{"compound": "non-crystalline HfO2 with 6.7 surface OH groups per square nanometer", "system": "HfCl4 adsorbed on a full inhibitor layer of acetylacetone (enol) (bound by Hacac + OH* → C5H7O2* + H2O; 3.3 per nm²), 1.19 nm² cell, gas at 10 Pa", "method": "transition-state theory on HSE06-D3(BJ)//r2SCAN+rVV10", "remark": "not checked against measurements; one patch of a glass that a learned potential made; the adsorbed precursor has a lower state, perhaps behind a barrier; with estimated vibrations", "log10 θ_mol,eq (fractional, non-reactive) at 250 °C": -8.3}
{"compound": "polar o-ZrO2 with 6.25% of the cations replaced by Ce", "system": "stress-free, one quasi-random Zr30Ce2O64 cell, uniform polarization reversal with oxygen crossing the cation planes, through Pbcm", "method": "r2SCAN+rVV10", "remark": "not checked against measurements", "polarisation switching barrier [meV per formula unit]": 129.2, "total energy change on polarization reversal with the dopant configuration frozen [meV per formula unit]": -0.1, "½ΔP on switching, c-axis component [μC/cm2]": 68.2}
{"compound": "reaction Ru(C6H6)(chd)* → Ru(C6H6)* + chd* on Ru(0001) precovered with 10.1 H per nm²", "system": "1.59 nm² cell, chd: 1,3-cyclohexadiene", "method": "harmonic transition-state theory on RPBE//rev-vdW-DF2", "remark": "the search may have missed a lower arrangement of the layer; only an estimate, as no saddle converged; may be too fast, as any rise to the separated fragments isn't counted", "log10 of the reactive sticking coefficient at 300 °C, neglecting site blocking by the layer": -56.1}
{"compound": "rutile-based superlattice of TiO2 and SnO2 layered parallel to the (001) plane", "system": "2 and 1 cation planes in turn, stress-free", "method": "LDA", "remark": "not checked against measurements; the rutile cell can't hold a distortion that may lower it", "reaction energy for formation from 0.667 TiO2 (rutile) + 0.333 SnO2 (rutile) [meV per formula unit]": 99.7}
{"compound": "aqueous-phase conversion of [W(OH)3(H2O)3]⁺ to [W(OH)4(H2O)2] with release of H⁺", "method": "ωB97M-V/SMD//B3LYP-D4 with 12 explicit outer waters", "remark": "this method missed its lab check; the method's mean absolute error on like measurements is 1.6 log units", "−log₁₀ Ka (T = 25 °C)": 4.2, "ΔrG⦵(25 °C) [kJ mol⁻¹]": 24.2}
{"compound": "adsorbate-free Si(100) with buckled Si-Si dimers in a p(2×2) arrangement", "system": "surface Si atom (bonded to 3 Si, and to C of the adsorbate; 0.4 Å below the adsorbate-free surface's top heavy atom; one of 2 alike) beside intact adsorbed MgCp2, coverage 0.85 per nm²", "method": "HSE06 ΔSCF on r2SCAN+rVV10 geometries", "remark": "its lab check passed, but had no case like this; partly dissociated, with a bond stretched by over 18%", "Si 2p3/2 binding energy (referenced to the vacuum level of the adsorbate-free surface, calibrated to one measured line) [eV]": 104.68, "ΔEB(Si 2p3/2) relative to the substrate line [eV]": 0.39}
{"compound": "amorphous oxide with a metal composition of In:Ga:Zn = 1:2:1", "system": "O atom (bonded to 3 In; 3.07 Å from the defect) at an O vacancy holding one H (charge +1; as H on metal; the missing O was bonded to 1 In and 2 Ga; nearest metals Ga at 1.9 Å, In at 2.0 Å, Ga at 2.9 Å, In at 3.1 Å and Zn at 3.3 Å)", "method": "r²SCAN", "remark": "not checked against measurements; a learned potential made the glass; includes a lasting rearrangement of the glass; without the cell's charged background, about 0.2 eV higher per unit of positive charge; with the core hole its sign may differ", "initial-state oxygen 1s core-electron binding energy minus its mean value in the film without defects [eV]": -0.43, "change in the atom's initial-state O 1s binding energy on introducing the defect [eV]": -0.29}
{"compound": "water-induced Ge–Ge bond scission in the Ge(GeH3)F2-GeH3 cluster model of germanium in aqueous solution", "system": "3 further explicit waters, in pure water, direct path with no adduct", "method": "LC-ωPBE-D3(BJ)/SMD//B3LYP-D4", "remark": "this method missed its lab check; in ωB97M-V/SMD it lies below a neighboring minimum, so is no barrier from that side", "relative Gibbs energy of TS2 (hydrogen transfer, 25 °C, separated reactants as zero) [kJ mol⁻¹]": 137.1}
{"compound": "surface-bound AlHI2 on aluminum-terminated θ-CuAl2(001)", "method": "r2SCAN+rVV10//rev-vdW-DF2", "remark": "the same calculation in rev-vdW-DF2 missed its lab check on binding energies", "harmonic ΔG_ads at 200 °C, 10 Pa [eV]": -0.81, "harmonic ΔG_ads at 300 °C, 10 Pa [eV]": -0.54, "harmonic ΔG_ads at 400 °C, 10 Pa [eV]": -0.27}
{"compound": "Ni_3 on α-cristobalite SiO2(101) with 4.9 F/nm²", "system": "lowest form found, unreacted with the surface", "method": "rev-vdW-DF2", "remark": "the same calculation in r2SCAN+rVV10 missed its lab check; an atom lies within the surface; rests on an intact structure that is metastable against reacting with the surface; the program warned about an electronic state", "binding energy per atom relative to free atoms (positive = bound) [eV]": 2.15}
{"compound": "Ru adatom on Pt(100)", "method": "transition-state theory on r2SCAN+rVV10", "remark": "this method missed its lab check on barriers", "single-path hopping rate in the most favourable direction at 25 °C [s⁻¹]": 5.3e-10, "single-path hopping rate in the most favourable direction at 100 °C [s⁻¹]": 1.3e-05, "single-path hopping rate in the most favourable direction at 250 °C [s⁻¹]": 1.2, "single-path hopping rate in the most favourable direction at 400 °C [s⁻¹]": 720}
{"compound": "parallel-stacked bilayer MoSe2 in AbA BcB registry", "system": "under a vertical pressure of 1 GPa, sites lettered from the bottom, anions in capitals", "method": "optB86b-vdW", "remark": "not checked against measurements; sensitive to the choice of valence shells", "interlayer distance between facing atomic planes [Å]": 3.047}